{"compound": "KMo2(P2O7)2", "space_group": "P-1", "method": "r²SCAN+U", "effective electron mass in the a direction [mₑ]": 2.6}
{"compound": "SrFeTeO6", "space_group": "C2", "method": "r²SCAN+U", "conduction-band effective mass 15° off the bc-plane normal [mₑ]": 1.4, "electron effective mass along [010] [mₑ]": 3.3, "electron mass 15° off the c-axis [mₑ]": 5.3}
{"compound": "C6H4FeN3O4S", "space_group": "P-1", "method": "r²SCAN+rVV10", "effective mass of electrons at an angle of 15° to the crystallographic b axis [mₑ]": 10, "conduction-band effective mass 10° off the bc-plane normal [mₑ]": 26}
{"compound": "BaSrLaNbO6", "space_group": "P222", "method": "r²SCAN", "electron effective mass along [010] [mₑ]": 0.66, "effective electron mass in the a direction [mₑ]": 0.70, "effective mass of electrons along the crystallographic c axis [mₑ]": 14}
{"compound": "BiNi2FeO6", "space_group": "R3", "method": "r²SCAN+U", "me* in the ab plane [mₑ]": 0.39, "effective mass of electrons along the crystallographic c axis [mₑ]": 0.38}
{"compound": "Rb2Y2Te3Se", "space_group": "P3m1", "method": "r²SCAN+rVV10", "me* in the ab plane [mₑ]": 0.48, "effective mass of electrons along the crystallographic c axis [mₑ]": 0.72}
{"compound": "Cs2Sb2OF10", "space_group": "P2/c", "method": "r²SCAN", "conduction-band effective mass 25° off the bc-plane normal [mₑ]": 0.80, "electron effective mass along [010] [mₑ]": 0.95, "effective mass of electrons in the [10−1] direction [mₑ]": 1.0}
{"compound": "Ag2SeS3", "space_group": "Cc", "method": "r²SCAN", "effective mass mn* for electrons 11° away from the a axis [mₑ]": 0.41, "electron effective mass along [010] [mₑ]": 0.58, "electron mass 11° off the ab-plane normal [mₑ]": 1.6}
{"compound": "RbGd2Ag3Te5", "space_group": "Cmcm", "method": "r²SCAN+rVV10", "effective electron mass in the a direction [mₑ]": 0.34, "effective mass of electrons along the crystallographic c axis [mₑ]": 7.0, "electron effective mass along [010] [mₑ]": 7.5}
{"compound": "Mn2P3O10", "space_group": "P-1", "method": "r²SCAN+U", "electron effective mass along an axis tilted 20 degrees from [11−1] [mₑ]": 3.7, "electron effective mass along an axis tilted 9 degrees from [111] [mₑ]": 13, "electron effective mass along an axis tilted 9 degrees from [1−10] [mₑ]": 20}
{"compound": "zinc monosulfide", "space_group": "P63mc", "experiment": "ZnS (wurtzite, P63mc): electron mass = 0.28 m_e (in the basal plane), electron mass = 0.28 m_e (along c)", "method": "r²SCAN", "me* in the ab plane [mₑ]": 0.21, "effective mass of electrons along the crystallographic c axis [mₑ]": 0.19}
{"compound": "SrNbSbO6", "space_group": "P-31c", "method": "r²SCAN", "me* in the ab plane [mₑ]": 0.67, "effective mass of electrons along the crystallographic c axis [mₑ]": 18}
{"compound": "NaBiB2O5", "space_group": "C2", "method": "r²SCAN", "electron effective mass along an axis tilted 28 degrees from [10−1] [mₑ]": 0.63, "effective mass of electrons in the [101] direction [mₑ]": 1.1, "electron effective mass along [010] [mₑ]": 1.7}
{"compound": "K3(B12H12)Br", "space_group": "R-3m", "method": "r²SCAN", "me* in the ab plane [mₑ]": 0.43, "effective mass of electrons along the crystallographic c axis [mₑ]": 0.50}
{"compound": "YScSi4CN6", "space_group": "P63mc", "method": "r²SCAN", "me* in the ab plane [mₑ]": 1.3, "effective mass of electrons along the crystallographic c axis [mₑ]": 0.95}
{"compound": "Cd2V2O7", "space_group": "P-1", "method": "r²SCAN", "electron effective mass along an axis tilted 16 degrees from [1−10] [mₑ]": 8.8, "electron effective mass along an axis tilted 12 degrees from [110] [mₑ]": 12, "electron mass 11° off the ab-plane normal [mₑ]": 21}
{"compound": "MgBe2Te3", "space_group": "Cc", "method": "r²SCAN+rVV10", "conduction-band effective mass 35° off the bc-plane normal [mₑ]": 0.29, "electron effective mass along [010] [mₑ]": 0.33, "electron mass 35° off the c-axis [mₑ]": 0.68}
{"compound": "AgCuSO4", "space_group": "I-4", "method": "r²SCAN", "me* in the ab plane [mₑ]": 0.49, "effective mass of electrons along the crystallographic c axis [mₑ]": 0.75}
{"compound": "Sr2NdCu2GaO7", "space_group": "Ima2", "method": "r²SCAN", "effective mass of electrons along the crystallographic c axis [mₑ]": 0.66, "electron effective mass along [010] [mₑ]": 0.67, "effective electron mass in the a direction [mₑ]": 38}
{"compound": "Ba4Pb2Zn4B14O31", "space_group": "P1", "method": "r²SCAN", "electron effective mass at 10° from the normal to the ac plane [mₑ]": 0.63, "effective mass mn* for electrons 5° away from the a axis [mₑ]": 1.2}
{"compound": "Cs2AgSc3F12", "space_group": "R-3m", "method": "r²SCAN", "me* in the ab plane [mₑ]": 0.78, "effective mass of electrons along the crystallographic c axis [mₑ]": 0.67}
{"compound": "C6H15ClN2O", "space_group": "P21", "method": "r²SCAN+rVV10", "effective electron mass in the a direction [mₑ]": 5.8, "electron effective mass along [010] [mₑ]": 10}
{"compound": "KSrBP2O8", "space_group": "Cc", "method": "r²SCAN", "electron effective mass perpendicular to the ab plane [mₑ]": 0.52, "effective electron mass in the a direction [mₑ]": 0.56, "electron effective mass along [010] [mₑ]": 0.57}
{"compound": "MgSb4Se7", "space_group": "C2/m", "method": "r²SCAN+rVV10", "electron effective mass along [010] [mₑ]": 0.12, "effective mass mn* for electrons 3° away from the a axis [mₑ]": 0.17, "electron mass 3° off the ab-plane normal [mₑ]": 0.39}